Computed values

PBEsol+D3(BJ) run on ZnS(11-20) surface (R3m, rhombohedral), 5.8 Å slab finished: electron affinity = 3.08 eV; vs experiment: ZnS (zincblende, F-43m): electron affinity 3.9 eV
GGA-PBEsol run on CoAgAs4 (R-3m, rhombohedral), Ge replacing As (GeAs) (10-fold site), 25% Ge-doped finished: electronic DOS in a window of about ±0.4 eV centered on the Fermi energy = 0.489 states/eV per atom
PET-MAD-S 1.6 (machine-learned potential) run on HfTaC2 (P4/mmm) finished: elastic constant C44 = 118.9 GPa, ν (Hill average) = 0.230
GGA-PBEsol run on Au2PbP2 (Cmcm, orthorhombic), Sb replacing Pb (SbPb), substitution level 1/6 finished: electronic DOS in a window of about ±0.4 eV centered on the Fermi energy = 0.298 states/eV per atom